rhombohedral BaOsF6 (R-3, rhombohedral) by r2SCAN => fully spin-polarised energy range at the top of the valence band 0.67 eV, spin splitting between the conduction band edges 2.34 eV